Computed values

With DFT-PBEsol, we obtain for Nb2Pb3O8 (space group R-3m) an average volume per atom of 16 Å³ per atom.

With DFT (r2SCAN), we obtain for MoPt4 (space group I4/m) (+2.4% biaxial strain in the (001) plane) a density of states N(E) averaged over approximately EF ± 0.2 eV of 0.872 states/eV per atom and a mean in-plane stress σ∥ (positive = tensile) of 7.675 GPa.